Computed values

orthorhombic AuCuSn$_2$ intermetallic (Pnnm), (001) face, 6.4 Å slab by LDA (remark: doubtful: it includes the strain energy of another functional's geometry) -> surface energy γ 1.20 J/m2
Sn2SiGeO8 (C2) by PBEsol (remark: doubtful) -> reciprocal of the direction-averaged inverse hole effective mass 6.064 mₑ
orthorhombic HfSnO$_4$ (hafnium tin oxide) (Pmma) by r²SCAN -> a 3.997 Å, b lattice parameter 6.457 Å, lattice parameter c 9.448 Å
rock-salt VC (Fm$\bar{3}$m), (001) face, 14.4 Å slab by PBEsol -> surface energy γ 1.48 J/m2; vs measured: VC (Fm-3m): mean surface energy 1.35 J/m²
monoclinic InGa$_5$P$_3$Sb$_3$ (Pm) by MS2 -> reciprocal of the direction-averaged inverse hole effective mass 0.125 mₑ
trigonal In$_7$GaTeSe$_7$ (P3m1), point defect Sb$_{Se}$ (site 4 of 7), 1 out of 28 by PBE+D3(BJ) -> a 4.061 Å, lattice parameter c 33.03 Å, average bond length at the dopant site (3 nearest neighbors) 2.783 Å, change in average atomic volume 0.352 %
ScBiSb$_2$Te$_6$, nanosheet by HSE06 (remark: doubtful) -> E$_{vac}$ − E$_{CBM}$ 4.46 eV
ZrCl, S substituting for Cl in a sheet, 25% S by PBE (remark: doubtful) -> vacuum work function 5.41 eV
monoclinic TaZrSe$_4$ (tantalum zirconium selenide) (C2/c) by PBE+D3(BJ) -> electronic DOS in a window of about ±0.4 eV centered on the Fermi energy 0.409 states/eV per atom
trigonal Hf$_2$ZrC$_3$ (hafnium zirconium carbide) (P$\bar{3}$m1), (10$\bar{1}$0) face, 11.4 Å slab by PET-OMat-S (machine-learned potential) -> surface energy γ 3.56 J/m2
cubic Nb$_6$AlAu intermetallic (Pm$\bar{3}$) by rev-vdW-DF2 -> E$_{form}$ -0.16 eV/atom
hexagonal GdZnSi (gadolinium zinc silicide) (P$\bar{6}$m2) by PBEsol -> a 4.089 Å, lattice parameter c 4.023 Å, mass density 7.147 g cm⁻³, mean nearest-neighbour distance 2.608 Å, minimum distance between any two atoms 2.361 Å
tetragonal YTiSi (yttrium titanium silicide) (P4/nmm), vanadium incorporated on the Ti sublattice, doped with 25% vanadium by revPBE -> electronic DOS in a window of about ±0.4 eV centered on the Fermi energy 1.026 states/eV per atom
monoclinic ZrS$_2$ (zirconium sulfide) (P2$_1$/c), (001) face, 12.4 Å slab by HSE06@PBE -> computed direct band gap 2.185 eV
Al2B3As4P (Cm) by PBEsol -> average distance between each P atom and its closest neighbour 2.000 Å, average distance between each As atom and its closest neighbour 2.097 Å
trigonal InGa$_2$N$_3$ (indium gallium nitride) (P3m1), point defect Al$_{Ga}$ (site 2 of 4), 1 out of 12 by PBEsol -> a 3.288 Å, lattice parameter c 16.20 Å, average bond length at the dopant site (4 nearest neighbors) 1.932 Å, change in average atomic volume -0.416 %
SbTe2I (Pmma), neutral Sb vacancy, 32-atom cell, from the pure elements by vdW-DF-C09 (remark: doubtful: it includes the strain energy of another functional's geometry) -> E$_{form}$ 1.09 eV
Sb2Te3 (R-3m), sheet, 2 layers by HSE06 -> ionization potential 4.83 eV
wurtzite SiGe (P6$_3$mc), (11$\bar{2}$0) face, H-capped slab of thickness 5.9 Å by r²SCAN -> ionization potential 5.23 eV
rhombohedral Li$_5$NCl$_2$ (R$\bar{3}$m) by MACE-MPA-0 (machine-learned potential) -> E$_{form}$ -1.16 eV/atom
rhombohedral GaAlSb$_2$ (gallium aluminum antimonide) (R3m), (11$\bar{2}$0) face, 6.5 Å slab by PBE+D3(BJ) (remark: doubtful: it includes the strain energy of another functional's geometry) -> surface energy γ 0.73 J/m2
MnP-type NiGe, (001) face, 5.7 Å slab by r²SCAN -> vacuum work function 4.50 eV
rhombohedral Al$_4$P$_2$AsSb (R3m), (11$\bar{2}$0) face, 4.1 Å slab by r2SCAN+D3(BJ) -> E$_{vac}$ − E$_{CBM}$ 3.66 eV
Ti4AgCu (P4/mmm), (110) surface, 8.2 Å film by EAM (force field) -> surface energy γ 1.38 J/m2